Simulation summary

Formula  Space group  Case  Method  Remark  Surface energy σ [J/m²]
MgGa  Cmcm  (110) slab, 11.0 Å slab  DFT (PBEsol)  -  0.78
Zr2N2O  I4/mmm  (101) slab, 11.3 Å slab  DFT (PBEsol)  -  1.04
BaSrRhO3  C2/m  (100) slab, 19.6 Å slab  HSE12s  doubtful: it includes the strain energy of another functional's geometry  0.60
In2AlPAs2  I-4m2  (100) slab, 6.2 Å slab  HSE06 hybrid DFT  -  0.72